1. bcc Nb (110) deposited on rhombohedral Sb (0001): r2SCAN+rVV10 work of separation 2.34 J m-2, shortest interatomic distance across the interface 2.73 Å, junction contact potential 0.348 eV
2. hexagonal Zr (0001) deposited on rock-salt InTe (111): r2SCAN+rVV10 work of separation 2.40 J m-2, shortest interatomic distance across the interface 2.80 Å, junction contact potential -0.704 eV
3. Pm-3m SrTiO3(110) on Fm-3m Rb2SnCl6(110): r2SCAN+rVV10 work of separation 0.401 J m-2, shortest interatomic distance across the interface 2.74 Å, interface dipole barrier 0.751 eV
4. film of Ta (110) on baddeleyite-structured HfO<sub>2</sub> (−111): r2SCAN+rVV10 film–substrate separation 1.50 Å
5. Im-3m Li(100) on Pm-3m ZrIr3(100): r2SCAN+rVV10 work of separation 3.36 J m-2, shortest interatomic distance across the interface 2.55 Å, junction contact potential -2.22 eV
6. orthorhombic Ge<sub>2</sub>ON<sub>2</sub> (110)/cubic SiGe (110) interface: r2SCAN+rVV10 with HSE06 band edges band offset VBM(Ge<sub>2</sub>ON<sub>2</sub>) − VBM(SiGe) -2.67 eV, band offset CBM(Ge<sub>2</sub>ON<sub>2</sub>) − CBM(SiGe) 0.778 eV
7. hexagonal Sr (0001)/monoclinic Nb<sub>2</sub>O<sub>5</sub> (100) contact: r2SCAN+rVV10 with HSE06 band edges (remark: this method failed a lab check: a barrier's change between two metals on one substrate) electron injection barrier 0.233 eV, hole injection barrier 3.87 eV
8. Pm-3m BaZrO3(100) on Pm-3m SrTiO3(100): r2SCAN+rVV10 with HSE06 band edges band offset VBM(BaZrO<sub>3</sub>) − VBM(SrTiO<sub>3</sub>) -0.401 eV, band offset CBM(BaZrO<sub>3</sub>) − CBM(SrTiO<sub>3</sub>) 0.943 eV
9. MgSe<sub>0.6875</sub>S<sub>0.3125</sub>/CdS heterojunction, coherently strained to (001)-oriented InP: HSE06 + spin-orbit coupling band offset CBM(CdS) − CBM(MgS<sub>0.3125</sub>Se<sub>0.6875</sub>) -1.28 eV, band offset VBM(MgS<sub>0.3125</sub>Se<sub>0.6875</sub>) − VBM(CdS) -0.284 eV, theoretical bandgap of MgSe0.6875S0.3125 3.65 eV, theoretical bandgap of CdS 2.09 eV
10. monolayer MoSi2N4 on AuIn2(111): r2SCAN+rVV10 unrelaxed work of separation W<sub>sep</sub> 0.294 J m-2, vertical separation d<sub>z</sub> at the interface 3.31 Å, work function Φ of the contact 4.11 eV, shift of the vacuum level caused by the 2D overlayer -0.379 eV
11. film of Ir (111) on β-gallia-structured Al<sub>2</sub>O<sub>3</sub> (100): r2SCAN+rVV10 with HSE06 band edges electron injection barrier 3.44 eV
12. fcc Al (100)/tetragonal Ba<sub>2</sub>CaWO<sub>6</sub> (110) contact: r2SCAN+rVV10 with HSE06 band edges (remark: this method failed a lab check: a barrier's change between two metals on one substrate) electron injection barrier 0.602 eV, hole injection barrier 3.64 eV
13. bilayer with MoTe<sub>2</sub> on top of MgPSe<sub>3</sub>: r2SCAN+rVV10 with HSE06 band edges (remark: this method failed a lab check: barrier for holes) band offset VBM(MgPSe<sub>3</sub>) − VBM(MoTe<sub>2</sub>) -1.54 eV
14. MgS/MgSe heterojunction, coherently strained to (001)-oriented MgS<sub>0.75</sub>Se<sub>0.0625</sub>Te<sub>0.1875</sub>: HSE06 + spin-orbit coupling band offset CBM(MgSe) − CBM(MgS) -0.141 eV, band offset VBM(MgS) − VBM(MgSe) -0.659 eV, theoretical bandgap of MgS 4.34 eV, theoretical bandgap of MgSe 3.54 eV
15. Fm-3m Ag(111) on F-43m ZnS(111)A: r2SCAN+rVV10 with HSE06 band edges (remark: this method failed a lab check: a barrier's change between two metals on one substrate) electron injection barrier 1.49 eV, hole injection barrier 1.92 eV [observed: Ag on ZnS: Schottky barrier for electrons 1.65 eV (298 K, vacuum-cleaved surface, photoresponse)]
16. monoclinic AsBe<sub>2</sub>P<sub>3</sub>Sn<sub>2</sub> in C2: HSE06 theoretical energy band gap 1.48 eV
17. D03 LaMg<sub>3</sub> (111) deposited on X<sub>1</sub>-La<sub>2</sub>SiO<sub>5</sub> (010): r2SCAN+rVV10 shortest interatomic distance across the interface 2.33 Å, interface dipole barrier 0.427 eV
18. orthorhombic LaYO<sub>3</sub> (100)/cubic CuBr (100) interface: r2SCAN+rVV10 with HSE06 band edges band offset VBM(LaYO<sub>3</sub>) − VBM(CuBr) -2.24 eV, band offset CBM(LaYO<sub>3</sub>) − CBM(CuBr) 1.93 eV
19. P-3m1 SrMg2Sb2(0001) on P-3m1 CaMg2Sb2(0001), fit 2: r2SCAN+rVV10 with HSE06 band edges band offset VBM(SrMg<sub>2</sub>Sb<sub>2</sub>) − VBM(CaMg<sub>2</sub>Sb<sub>2</sub>) -0.0877 eV, band offset CBM(SrMg<sub>2</sub>Sb<sub>2</sub>) − CBM(CaMg<sub>2</sub>Sb<sub>2</sub>) 0.0327 eV
20. orthorhombic Sr<sub>3</sub>GeO (100) deposited on c-BN (110): r2SCAN+rVV10 work of separation 0.681 J m-2, shortest interatomic distance across the interface 2.71 Å, interface dipole barrier -1.55 eV
21. hexagonal Tc (10-10) deposited on orthorhombic FeB (001): r2SCAN+rVV10 work of separation 4.63 J m-2, shortest interatomic distance across the interface 2.08 Å, junction contact potential -0.0464 eV
22. cubic InP (110)/orthorhombic InBr (010) interface: r2SCAN+rVV10 with HSE06 band edges band offset VBM(InP) − VBM(InBr) -0.433 eV, band offset CBM(InP) − CBM(InBr) -0.357 eV
23. L12 ScRh<sub>3</sub> (100)/rhombohedral Ba<sub>3</sub>Nb<sub>2</sub>O<sub>8</sub> (01-12) contact: r2SCAN+rVV10 with HSE06 band edges (remark: this method failed a lab check: a barrier's change between two metals on one substrate) electron injection barrier 2.12 eV, hole injection barrier 4.07 eV
24. Nb2Ni2Si3 in Cmcm: r2SCAN first-stage gravimetric Cu uptake capacity 65.6 %